Calculated properties

* Ag2Cu3F8 (P-1): r2SCAN+U average Bader volume of Ag 20.8 Å³, average Bader volume of Cu 9.1 Å³, average Bader volume of F 13.5 Å³